Relaxed structures from a DFT study of these cases:
- the etch step (*Ge)3GeBr + Br2(g) → (*Ge)2GeBr2 + *GeBr (Br2 breaking the Ge-Ge back bond) on Ge(111), with one Br on each top Ge atom
- the etch step Br2(g) → Br (on a further Br) + Br (on the site's neighbour Br and a further Br), with none of the surface's bonds parted (the first reaction of Br2 near the Ge-Ge back bond of (*Ge)3GeBr) on Ge(111), with one Br on each top Ge atom

They can include metastable forms, forms that only their symmetry keeps from distorting, and reference structures, such as a clean host or a free molecule. Many lattices were held, and may come from another functional. Learned potentials proposed many of the starting structures, and made any amorphous part.

A slab (11 Br, 54 Ge and 9 H atoms), relaxed in r2SCAN+rVV10 with the first 27 atoms held:
74
Lattice="11.9997 0 0 -5.9999 10.3921 0 0 0 27.5" pbc="T T F"
H 0 0 6
H 4 0 6
H 8 0 6
H -2 3.464 6
H 2 3.464 6
H 6 3.464 6
H -4 6.928 6
H 0 6.928 6
H 4 6.928 6
Ge 0 0 7.541
Ge 4 0 7.541
Ge 8 0 7.541
Ge -2 3.464 7.541
Ge 2 3.464 7.541
Ge 6 3.464 7.541
Ge -4 6.928 7.541
Ge 0 6.928 7.541
Ge 4 6.928 7.541
Ge 0 2.309 8.358
Ge 4 2.309 8.358
Ge 8 2.309 8.358
Ge -2 5.773 8.358
Ge 2 5.773 8.358
Ge 6 5.773 8.358
Ge -4 9.237 8.358
Ge 0 9.237 8.358
Ge 4 9.237 8.358
Ge 0.006 2.301 10.792
Ge 7.999 2.304 10.791
Ge 4.007 2.358 10.836
Ge -1.997 5.755 10.8
Ge 2.004 5.784 10.803
Ge 6.003 5.806 10.807
Ge -3.973 9.229 10.798
Ge -0.01 9.226 10.79
Ge 3.992 9.246 10.759
Ge 2.011 1.142 11.613
Ge 5.997 1.138 11.603
Ge 10.004 1.158 11.612
Ge 0.016 4.605 11.622
Ge 7.988 4.609 11.616
Ge -1.991 8.055 11.645
Ge 2.011 8.095 11.6
Ge 5.983 8.123 11.61
Ge 4.009 4.69 11.731
Ge 6.028 0.972 14.042
Ge 2.465 8.008 13.999
Ge 5.585 8.021 14.026
Ge 1.99 0.971 14.058
Ge 9.993 1.247 14.066
Ge 0.069 4.603 14.075
Ge 7.954 4.6 14.067
Ge -1.972 7.934 14.097
Ge 4.024 4.352 14.25
Ge 0.285 6.919 14.823
Ge 7.768 6.921 14.803
Ge 2.097 10.287 14.784
Ge 5.9 10.315 14.811
Ge 6.097 3.238 14.891
Ge 1.936 3.256 14.898
Ge -1.989 3.556 14.872
Ge -1.988 10.24 14.863
Br 4.071 5.977 16.018
Br 0.19 6.859 17.133
Br 7.843 6.891 17.113
Br 2.148 10.204 17.098
Br 1.905 3.231 17.205
Br 6.173 3.167 17.196
Br -1.986 3.464 17.178
Br -1.967 10.265 17.17
Br -5.974 10.352 17.163
Ge 4.833 8.204 18.994
Br 6.813 8.141 20.281
Br 3.618 9.767 20.284

A slab (11 Br, 54 Ge and 9 H atoms), relaxed in r2SCAN+rVV10 with the first 27 atoms held:
74
Lattice="11.9997 0 0 -5.9999 10.3921 0 0 0 30" pbc="T T F"
H 0 0 6
H 4 0 6
H 8 0 6
H -2 3.464 6
H 2 3.464 6
H 6 3.464 6
H -4 6.928 6
H 0 6.928 6
H 4 6.928 6
Ge 0 0 7.541
Ge 4 0 7.541
Ge 8 0 7.541
Ge -2 3.464 7.541
Ge 2 3.464 7.541
Ge 6 3.464 7.541
Ge -4 6.928 7.541
Ge 0 6.928 7.541
Ge 4 6.928 7.541
Ge 0 2.309 8.358
Ge 4 2.309 8.358
Ge 8 2.309 8.358
Ge -2 5.773 8.358
Ge 2 5.773 8.358
Ge 6 5.773 8.358
Ge -4 9.237 8.358
Ge 0 9.237 8.358
Ge 4 9.237 8.358
Ge 0 2.308 10.796
Ge 4.001 2.309 10.797
Ge 8 2.31 10.797
Ge -1.999 5.774 10.796
Ge 2.001 5.772 10.797
Ge 6.001 5.774 10.796
Ge -3.998 9.239 10.795
Ge 0.001 9.237 10.797
Ge 4.001 9.238 10.797
Ge 2.002 1.155 11.621
Ge 6.002 1.153 11.621
Ge 10 1.154 11.621
Ge 0.001 4.617 11.617
Ge 4.003 4.618 11.618
Ge 8.001 4.619 11.621
Ge -1.999 8.083 11.618
Ge 2.003 8.081 11.619
Ge 6.003 8.083 11.617
Ge 2.001 1.155 14.076
Ge 6.001 1.156 14.076
Ge 10 1.156 14.075
Ge 0.001 4.619 14.068
Ge 3.999 4.614 14.068
Ge 8 4.621 14.075
Ge -2.004 8.086 14.069
Ge 1.994 8.086 14.069
Ge 5.998 8.083 14.068
Ge -0.003 6.928 14.846
Ge 3.997 6.925 14.838
Ge 4.003 0.001 14.862
Ge -1.997 3.466 14.86
Ge 2.001 3.465 14.86
Ge 6.002 3.466 14.859
Ge -4.001 6.929 14.858
Ge -5.999 10.39 14.857
Ge 2.003 10.391 14.862
Br 0.022 0.006 17.167
Br -1.976 3.464 17.17
Br 2.028 3.493 17.169
Br 6.023 3.456 17.168
Br -3.97 6.93 17.167
Br 0.032 6.926 17.154
Br 4.105 6.935 17.161
Br -1.976 10.386 17.173
Br 2.021 10.363 17.172
Br 2.389 6.86 19.856
Br 1.812 6.841 22.084

A slab (11 Br, 54 Ge and 9 H atoms), relaxed in r2SCAN+rVV10 with the first 27 atoms held:
74
Lattice="11.9997 0 0 -5.9999 10.3921 0 0 0 30" pbc="T T F"
H 0 0 6
H 4 0 6
H 8 0 6
H -2 3.464 6
H 2 3.464 6
H 6 3.464 6
H -4 6.928 6
H 0 6.928 6
H 4 6.928 6
Ge 0 0 7.541
Ge 4 0 7.541
Ge 8 0 7.541
Ge -2 3.464 7.541
Ge 2 3.464 7.541
Ge 6 3.464 7.541
Ge -4 6.928 7.541
Ge 0 6.928 7.541
Ge 4 6.928 7.541
Ge 0 2.309 8.358
Ge 4 2.309 8.358
Ge 8 2.309 8.358
Ge -2 5.773 8.358
Ge 2 5.773 8.358
Ge 6 5.773 8.358
Ge -4 9.237 8.358
Ge 0 9.237 8.358
Ge 4 9.237 8.358
Ge 0 2.318 10.795
Ge 4 2.31 10.795
Ge 8 2.311 10.793
Ge -1.997 5.773 10.795
Ge 1.994 5.784 10.807
Ge 5.999 5.771 10.796
Ge -3.993 9.241 10.782
Ge 0.013 9.234 10.805
Ge 3.989 9.234 10.806
Ge 1.999 1.154 11.604
Ge 6.002 1.155 11.616
Ge 10.003 1.155 11.609
Ge 0.002 4.623 11.636
Ge 3.996 4.621 11.622
Ge 8.002 4.618 11.616
Ge -1.997 8.085 11.598
Ge 6.008 8.088 11.591
Ge 2.002 8.076 11.692
Ge 2.002 1.16 14.049
Ge -1.983 8.075 14.035
Ge 6.025 8.099 14.034
Ge 5.995 1.144 14.066
Ge 9.993 1.15 14.058
Ge 4 4.597 14.08
Ge 8.005 4.609 14.068
Ge -0.011 4.659 14.094
Ge 1.934 8.054 14.189
Ge 0.003 0.009 14.836
Ge 1.982 3.461 14.85
Ge -3.986 6.928 14.814
Ge 4.037 6.929 14.794
Ge -2.009 10.381 14.837
Ge 8 0.004 14.872
Ge -1.99 3.455 14.856
Ge 6.01 3.452 14.854
Ge -0.084 6.919 15.033
Br 0.023 0 17.144
Br -3.867 6.94 17.139
Br -1.976 10.379 17.147
Br 8.017 0.134 17.177
Br 2.019 3.335 17.157
Br -1.975 3.467 17.167
Br 6.027 3.459 17.164
Br 4.503 6.938 17.154
Br -0.599 6.938 17.561
Br 1.875 6.915 17.697
Br -1.501 6.939 20.055

A slab (11 Br, 54 Ge and 9 H atoms), relaxed in r2SCAN+rVV10 with the first 27 atoms held:
74
Lattice="11.9997 0 0 -5.9999 10.3921 0 0 0 30" pbc="T T F"
H 0 0 6
H 4 0 6
H 8 0 6
H -2 3.464 6
H 2 3.464 6
H 6 3.464 6
H -4 6.928 6
H 0 6.928 6
H 4 6.928 6
Ge 0 0 7.541
Ge 4 0 7.541
Ge 8 0 7.541
Ge -2 3.464 7.541
Ge 2 3.464 7.541
Ge 6 3.464 7.541
Ge -4 6.928 7.541
Ge 0 6.928 7.541
Ge 4 6.928 7.541
Ge 0 2.309 8.358
Ge 4 2.309 8.358
Ge 8 2.309 8.358
Ge -2 5.773 8.358
Ge 2 5.773 8.358
Ge 6 5.773 8.358
Ge -4 9.237 8.358
Ge 0 9.237 8.358
Ge 4 9.237 8.358
Ge 0 2.309 10.798
Ge 3.999 2.306 10.796
Ge 7.999 2.307 10.796
Ge -2.001 5.771 10.797
Ge 2 5.772 10.797
Ge 5.999 5.77 10.796
Ge -4 9.237 10.796
Ge 0 9.236 10.796
Ge 4.001 9.236 10.796
Ge 2.001 1.154 11.622
Ge 6.001 1.152 11.621
Ge 10 1.152 11.621
Ge 0.002 4.617 11.62
Ge 4 4.614 11.618
Ge 8 4.616 11.619
Ge -1.999 8.081 11.618
Ge 2.001 8.082 11.616
Ge 6.003 8.08 11.615
Ge 6.008 1.15 14.076
Ge 2.006 1.155 14.077
Ge 10.006 1.154 14.075
Ge 0.008 4.614 14.074
Ge 4.007 4.612 14.067
Ge 8.003 4.616 14.072
Ge -1.991 8.084 14.071
Ge 2.019 8.083 14.067
Ge 6.013 8.082 14.062
Ge 0.016 6.928 14.841
Ge 4.019 6.921 14.836
Ge 4.006 -0.001 14.862
Ge -1.995 3.463 14.862
Ge 2.01 3.464 14.864
Ge 6.005 3.459 14.86
Ge -3.992 6.925 14.853
Ge -5.993 10.387 14.856
Ge 2.01 10.386 14.864
Br 3.989 6.917 17.138
Br 4.001 0 17.171
Br 6.005 3.448 17.169
Br 9.998 3.446 17.171
Br 1.997 3.497 17.174
Br -0.103 6.933 17.167
Br 7.978 6.922 17.162
Br 1.999 10.347 17.175
Br -5.995 10.386 17.165
Br 1.656 6.796 19.828
Br 2.508 6.776 21.969

A slab (11 Br, 54 Ge and 9 H atoms), relaxed in r2SCAN+rVV10 with the first 27 atoms held:
74
Lattice="11.9997 0 0 -5.9999 10.3921 0 0 0 30" pbc="T T F"
H 0 0 6
H 4 0 6
H 8 0 6
H -2 3.464 6
H 2 3.464 6
H 6 3.464 6
H -4 6.928 6
H 0 6.928 6
H 4 6.928 6
Ge 0 0 7.541
Ge 4 0 7.541
Ge 8 0 7.541
Ge -2 3.464 7.541
Ge 2 3.464 7.541
Ge 6 3.464 7.541
Ge -4 6.928 7.541
Ge 0 6.928 7.541
Ge 4 6.928 7.541
Ge 0 2.309 8.358
Ge 4 2.309 8.358
Ge 8 2.309 8.358
Ge -2 5.773 8.358
Ge 2 5.773 8.358
Ge 6 5.773 8.358
Ge -4 9.237 8.358
Ge 0 9.237 8.358
Ge 4 9.237 8.358
Ge 0.002 2.312 10.796
Ge 3.999 2.308 10.797
Ge 7.999 2.308 10.796
Ge -2.001 5.772 10.797
Ge 2.001 5.775 10.796
Ge 5.999 5.771 10.797
Ge -4 9.236 10.796
Ge 0.003 9.237 10.797
Ge 4.005 9.239 10.796
Ge 2.001 1.153 11.619
Ge 6.002 1.153 11.62
Ge 10.003 1.156 11.619
Ge 0.003 4.62 11.618
Ge 4 4.617 11.62
Ge 8.001 4.617 11.62
Ge -1.997 8.082 11.618
Ge 2.007 8.085 11.615
Ge 6.002 8.079 11.62
Ge 2.003 1.149 14.072
Ge 6.003 1.152 14.075
Ge 10.004 1.157 14.073
Ge 0.004 4.619 14.069
Ge 4.004 4.616 14.071
Ge 8 4.618 14.073
Ge -1.998 8.082 14.07
Ge 2.007 8.08 14.064
Ge 6 8.078 14.072
Ge 2.005 3.459 14.848
Ge 0.006 6.929 14.847
Ge -1.995 3.466 14.859
Ge 6.002 3.461 14.861
Ge -3.998 6.927 14.855
Ge 4.004 6.923 14.854
Ge -5.998 10.387 14.856
Ge -1.996 10.389 14.86
Ge 2.008 10.387 14.852
Br -1.981 3.464 17.171
Br 2.017 3.47 17.16
Br 6.011 3.464 17.173
Br -3.989 6.927 17.166
Br 0.021 6.929 17.155
Br 4.001 6.925 17.159
Br -5.993 10.382 17.168
Br -1.986 10.387 17.172
Br 2.015 10.377 17.165
Br 2.011 5.718 20.3
Br 2.052 8.003 20.322
